DFT results

When 2H-tungsten ditelluride in P6₃/mmc, No. 194 (pressure: 2 GPa) is calculated with rev-vdW-DF2 (remark: doubtful: two programs disagree under rev-vdW-DF2), the hole effective mass m_h* harmonically averaged over directions is 0.435 m₀.

We ran DFT (PBEsol) on monoclinic Br₃Cl₂GeIK₂ in Cm, No. 8 (remark: doubtful) and found that its hole effective mass m_h* harmonically averaged over directions is 1.400 m₀.